DFT results

Task: estimate the r²SCAN+rVV10 result for a 2D form of tantalum(IV) selenide (TaSe2) in P6_3/mmc, No. 194 (4 layers thick).
Answer: density of states within about 0.2 eV of the Fermi level 0.769 states/eV per atom

Task: estimate the PBE result for WTiO4 (100) in I-4m2, No. 119 (3.9-Å-thick slab).
Answer: surface energy 0.69 J/m2